Computed values

When the neutral O vacancy (V_O) (site 1 of 2) in K4RhO5 (I4) (calculated in a cell of 30 atoms) is calculated with DD-PBE0, the calculated widest gap near the Fermi level is 2.454 eV, the calculated gap between filled and empty levels is 2.454 eV, the net spin moment of the cell is 9 μB and the largest spin moment on one atom is 1.582 μB. We ran MVS on a neutral Mo-on-Sn antisite (Mo_Sn) (9-fold site) in MoSn5 (I4/mcm) (calculated in a cell of 24 atoms) and found that its density of states within about 0.4 eV of the Fermi level is 0.375 states/eV per atom. When CaLa2As2 (P4/mbm) is calculated with PBEsol, the lowest optical phonon at the zone centre (negative if imaginary) is 73.40 cm⁻¹. We ran r2SCAN+SOC on Sr substituting for Ca (Sr_Ca) in CaCu2O3 (Pmmn) (1 in every 8 substituted) and found that its density of states within about 0.4 eV of the Fermi level is 0.267 states/eV per atom. We ran PBEsol on the Zr2Co3Si4(1 1 0) surface (Cmce) (thickness t = 9.6 Å) and found that its work function is 4.4 eV. We ran HSE06 on the neutral Fe vacancy (V_Fe) (site 2 of 2) in MnFe6Ga6 (Immm) (26-atom supercell, elemental reference states) (remark: doubtful: it includes the strain energy of another functional's geometry) and found that its defect formation energy is 1.5 eV. When Pb substituting for Ga (Pb_Ga) in Co3GaAl3 (R-3m) (1 in every 4 substituted) is calculated with PBEsol, the lattice constant a is 8.045 Å, the lattice constant c is 4.896 Å, the mean distance from the doped site to its 6 nearest neighbours is 2.540 Å and the change in volume per atom is 2.853 %. We ran rVV10 on Sn4Ge4S3Se5 (Pm) and found that its calculated widest gap near the Fermi level is 0.835 eV and its calculated gap between filled and empty levels is 0.835 eV. When the (010) surface of K2PdS2 (Cmc21) (5.7 Å film) is calculated with PBEsol, the ionization energy is 2.8 eV. We ran N12-SX on Ga2Al2PAs3 (Pmm2) and found that its calculated widest gap near the Fermi level is 2.038 eV and its calculated gap between filled and empty levels is 2.038 eV. When Ge substituting for B (Ge_B) in Mg3BN3 (P4/mmm) (1 in every 8 substituted) is calculated with AM05 (remark: doubtful), the net spin moment of the cell is 0.004 μB and the largest spin moment on one atom is 0.004 μB. When HfCoSi (Pnma) is calculated with vdW-DF-C09, the calculated band gap is 0.0 eV.